First-principles data

According to ωB97M-V//ωB97X-D3(BJ), dissociative electron attachment to gas-phase CrCl2 yielding CrCl⁻ + Cl (remark: not checked against measurements; a ground state's spin is unsure) has a thermochemical onset at 0 K of 2.77 eV.

According to HISS, Cu_Ga in β-Ga2O3 (on the Ga site with 6 O neighbours at a mean 2.00 Å, net spin 2 μB at charge 0 and 1 μB at charge -1) (remark: the host also self-traps holes; such values missed their lab check) has a vertical transition energy for radiative hole capture, initial charge state -1 of 1.24 eV and a vertical photoionisation energy for hole release from charge state 0 of 3.41 eV.

According to r2SCAN ΔSCF on r2SCAN+rVV10 geometries, a surface Ir atom (bonded to H and 9 Ir; level with the adsorbate-free surface's top heavy atom; one of 2 alike) beside reacted SiH4 (split into SiH (on Ir) and 3 × H (on Ir)) on clean Ir(111) surface (coverage 0.98 per nm²) (remark: its lab check passed, but had no case like this; other products may be lower) has a binding energy of the Ir 4f7/2 photoemission line (zero at the Fermi level, calibrated using one measured line) of 60.35 eV, an EB(Ir 4f7/2) − EB(substrate Ir 4f7/2) of -0.46 eV, an Ir 4f7/2 XPS shift due to initial-state effects, measured from the substrate's own peak of -0.46 eV and a final-state contribution to the Ir 4f7/2 core-level shift relative to the substrate peak of 0.00 eV.

At the DFT-LDA level, perovskite-phase SrTiO3 with Ba occupying 1 of the Sr sites in 4 formula units ((001) film clamped to the lattice of SrVO3, space group Cmm2, pseudocubic axes a ≤ b) (remark: not checked against measurements; for one orientation of the dopants) shows a lattice parameter a of 3.776 Å, a b of 3.776 Å, a lattice constant c of 3.997 Å, a V_cell/Z of 56.99 Å³ and an average cation–anion–cation bond angle between linked octahedra of 170.1 degrees.